Crystal	Space group	Case	Theory	Remark	Result
Ca5Zn4Ge	P4/mmm	-	PET-OMat-S (machine-learned potential)	-	lowest optical phonon at the zone centre (negative if imaginary) 48.88 cm⁻¹
Ba3As2S8	P-3m1	-	DFT-r2SCAN	-	formation energy -1.31 eV/atom
kesterite CZTSe	-	sodium on the copper site (Na_Cu) (site 2 of 2), 1 in 10	DFT-PBEsol	-	theoretical gap between filled and empty levels 0.000 eV
Zr2CoGa3	P6_3/mmc	(10-10) facet, 13.5 Å film	DFT-PBEsol	-	work function 3.73 eV
Y2PtAg	P4/mmm	(110) facet, 5.0 Å film	SCAN+rVV10	doubtful	density of states within about 0.2 eV of the Fermi level 0.859 states/eV per atom
Ti2Ni	I4/mcm	(101) facet, 13.2 Å film	DFT-PBEsol	-	surface energy 2.20 J/m2
HfNbCSn	P6_3mc	(11-20) facet, 8.1 Å film	mBEEF	-	work function 3.85 eV
Sr2Ga2Ge	C2/m	(001) facet, 10.5 Å film	DFT-r2SCAN	-	density of states within about 0.2 eV of the Fermi level 0.404 states/eV per atom
TiV2Se6	C2/m	2D form, 1 layer	r2SCAN+D3(BJ)	-	work function 5.53 eV
K2PdO2	Cmc2_1	sodium on the potassium site (Na_K) (18-fold site), 1 in 12	DFT-r2SCAN	-	theoretical widest gap near the Fermi level 1.770 eV; theoretical gap between filled and empty levels 1.770 eV
La2NiAl4Ge2	I4/mmm	-	DFT-PBEsol	doubtful: it relaxed to a cell whose proportions differ from the given one's by over 8%	density of states within about 0.4 eV of the Fermi level 0.450 states/eV per atom
Sr2CaZn3Sn4	P-4m2	-	DFT-PBEsol	-	density of states within about 0.4 eV of the Fermi level 0.297 states/eV per atom